crystal & symmetry & system & functional & relative change in volume ΔV/V0 [%] \\
\hline
ZrHf2SSe5 & P3m1 & at 0.5 GPa & r²SCAN+rVV10 & -1.588 \\
PtSe2 & R-3m & at 1 GPa & r²SCAN+D3(BJ) & -2.540 \\
Mg₂CdZnTe₄ & P-4m2, #115 & at 1.5 GPa & r2SCAN & -3.356 \\
CaSnF6 & P312 & at 16 GPa & r2SCAN & -21.58 \\
CoPt₈ & I4/mmm, #139 & at 5 GPa & r2SCAN & -1.830 \\
AuCuCoSn & P3m1 & at 15 GPa & r2SCAN & -9.662 \\
Sc₄S & R-3m, #166 & at 1 GPa & r2SCAN & -1.511 \\
MgAlGaSnAs₄ & I-4, #82 & at 2 GPa & HSE06 & -2.935 \\
Zr₃S₄Te₂ & P-3m1, #164 & at 3 GPa & r²SCAN+rVV10 & -7.271 \\
ZnSiN₂ & R3m, #160 & at 10 GPa & r²SCAN+D3(BJ) & -4.474 \\
Sc₃AlN₄ & I4/mmm, #139 & at 10 GPa & r2SCAN & -4.082 \\
Sr₂BiSbO₆ & R-3, #148 & at 4 GPa & r2SCAN & -2.836 \\
NaSrInF₆ & P312, #149 & at 7.5 GPa & r2SCAN & -11.11 \\
Mo₂Ag₂Cu & I4mm, #107 & at 8 GPa & r2SCAN & -3.989 \\
InGa₂P₂As & I-4m2, #119 & at 0.5 GPa & r2SCAN & -0.620 \\
InAlN2 & P3m1 & at 4 GPa & r2SCAN & -2.255 \\